Calculated properties

[ωB97X-D3(BJ)] the product complex of the gas-phase ligand exchange PtF6 + BH3 → PtHF5 + BH2F, triplet: distance between the Pt and F atoms whose bond is broken in the reaction = 3.04 Å, Mayer bond order of the Pt–F bond broken in the reaction = 0.02, distance between the B and H atoms whose bond is broken in the reaction = 3.99 Å, Mayer bond order of the B–H bond broken in the reaction = 0.00, platinum–hydrogen distance for the bond that the reaction forms = 1.51 Å, Mayer bond index of the Pt-H bond that the reaction creates = 0.90